Calculated properties

At the r²SCAN-D4//ωB97X-D3(BJ) level, the dissociation of CH3CHF into CH3CF and H in the gas phase (parent molecule: 1-fluoroethyl radical) (remark: not checked against measurements) shows a bond cleavage energy at 0 K of 4.00 eV.
According to optB88-vdW//rev-vdW-DF2, the reaction Ni(Cp)* + H* → Ni* + CpH* on Si-terminated NiSi2(111) (remark: the same calculation in rev-vdW-DF2 missed its lab check; the saddle is only one stage's, and another may be higher; DFT didn't follow the whole path) has an activation energy E_a (reference: reactants adsorbed separately) of 1.32 eV.
At the r²SCAN on HSE06 geometries level, the (H(i)–O(i)) defect complex in A-lanthanum oxide (charge 0, spin 1/2, about Cs symmetry, nucleus: La with 7 O at 2.30 to 3.00 Å and 1 H at 2.70 Å, 2.54 Å from the atom with the most spin, mean of 2 alike) (remark: this charge is never the stable one; the isotropic part lacks core polarization) shows an isotropic hyperfine constant a_iso of ¹³⁹La of -24.0 MHz and a b(¹³⁹La) (A∥ = a_iso + 2b) of -0.76 MHz.
According to rev-vdW-DF2, tBuCOOH adsorbed on bare θ-TaN(0001), ending in Ta (coverage 1.12 per nm², reacted: split into C5H9 (on Ta), O (on Ta) and OH (on Ta), 2 C-O bonds opened) (remark: the same calculation in r2SCAN+rVV10 missed its lab check; the surface is metastable, as it has a lower form; other products may be lower) has an E_ads for reactive adsorption from the gas phase (negative if exothermic) of -7.80 eV.